r2SCAN+D4 predicts that spinel mercury chromium sulfide (remark: the highest of several; with HSE06's ε∞) has an ω_LO(q → 0) of 381 cm⁻¹. B3LYP predicts that calcite-type FeBO3 (R-3c) (remark: the highest of several in any direction) has an ω_LO(q → 0) of 1358 cm⁻¹.